SiO2 on pseudomorphic Si0.5Ge0.5(001) with the in-plane lattice constant of Si, Si dangling bond (backed by two Si and one Ge, a model of the Pb1 centre) near the interface, 1.0 Å into the Si0.5Ge0.5 from interface 1, total charge 0, reaction: Si• + HF → Si-F + H | HISS (remark: one path at one site in one model; a route with other bond changes is lower; the released atom ends up bonded, not free; not checked against measurements) | E_TS relative to neutral DB + HF(g): 1.87 eV